First-principles data

According to DFT-HSE06, the complex formed by substitutional Nb on the Hf site and substitutional F on the O site in baddeleyite-type HfO2 (charge +1, spin 1/2, on the O site with 3 Hf at a mean 2.08 Å, about C1 symmetry, nucleus: Hf with 7 O at 2.03 to 2.28 Å, 3.35 Å from the atom with the most spin) (remark: hardly checked against measurements for such a metal; the isotropic part lacks core polarization) has a principal ¹⁷⁷Hf hyperfine value (smallest in size) of 9.82 MHz, a principal ¹⁷⁷Hf hyperfine value (middle in size) of 10.1 MHz and a principal ¹⁷⁷Hf hyperfine value (largest in size) of 11.5 MHz.